hexagonal VMoP2Cl2 (P-6m2) by r2SCAN+rVV10 -> a-axis length 3.043 angstrom, unit-cell edge length c 12.86 angstrom, mass per unit volume 4.506 g/cm^3, average nearest-neighbor distance ⟨dNN⟩ 2.456 angstrom
tetragonal perovskite TiPbO3, -0.8% uniaxial strain along [001] by PBE -> a-axis length 3.848 angstrom, unit-cell edge length c 4.723 angstrom, mass per unit volume 7.198 g/cm^3, average nearest-neighbor distance ⟨dNN⟩ 1.994 angstrom, minimum first-shell distance around Ti 1.748 angstrom, first-shell Ti bond distance (max.) 1.748 angstrom [measured: unstrained TiPbO3 (macedonite, tetragonal, P4mm): density = 7.82 g/cm³ (natural mineral); unstrained TiPbO3 (tetragonal perovskite, P4mm): a = 3.902, c = 4.143 Å]
TiZrS4 (P3m1), +1.5% uniaxial strain along [11-20] by PBE+D3(BJ) -> a-axis length 3.520 angstrom, unit-cell edge length c 11.39 angstrom, mass per unit volume 3.598 g/cm^3, average nearest-neighbor distance ⟨dNN⟩ 2.482 angstrom, minimum first-shell distance around Ti 2.425 angstrom, first-shell Ti bond distance (max.) 2.459 angstrom
Na4SnO4 (P-1), -2% uniaxial strain along [001] by PBE -> a-axis length 5.981 angstrom, b 5.993 angstrom, unit-cell edge length c 8.791 angstrom, mass per unit volume 3.280 g/cm^3, average nearest-neighbor distance ⟨dNN⟩ 2.150 angstrom, minimum first-shell distance around O 1.968 angstrom
HfTi2VO8 (P2), +0.8% biaxial strain in the (010) plane by PBEsol -> a-axis length 4.647 angstrom, b 5.467 angstrom, unit-cell edge length c 4.996 angstrom, mass per unit volume 5.931 g/cm^3, average nearest-neighbor distance ⟨dNN⟩ 1.883 angstrom, minimum first-shell distance around Ti 1.865 angstrom
beta-GaSe (P63/mmc), +0.8% biaxial strain in the (0001) plane by PBE+D3(BJ) -> a-axis length 3.800 angstrom, unit-cell edge length c 15.87 angstrom, mass per unit volume 4.976 g/cm^3, average nearest-neighbor distance ⟨dNN⟩ 2.465 angstrom, minimum first-shell distance around Ga 2.445 angstrom, first-shell Ga bond distance (max.) 2.485 angstrom [measured: unstrained GaSe (hexagonal, P63/mmc): density = 5.03 g/cm³; unstrained GaSe (β (GaS type), P63/mmc): a = 3.755 Å (β assignment uncertain)]
hexagonal InTi6Sb (P-6m2), at 7.5 GPa by r²SCAN -> a-axis length 5.771 angstrom, unit-cell edge length c 4.678 angstrom, mass per unit volume 6.447 g/cm^3, average nearest-neighbor distance ⟨dNN⟩ 2.857 angstrom
monoclinic ordered Ge0.25Sn0.75O (Cm), at 2 GPa by rev-vdW-DF2 -> a-axis length 4.886 angstrom, b 4.657 angstrom, unit-cell edge length c 11.41 angstrom, mass per unit volume 6.310 g/cm^3, average nearest-neighbor distance ⟨dNN⟩ 2.076 angstrom, mean Ge-site bond distance (CN = 4) 2.191 angstrom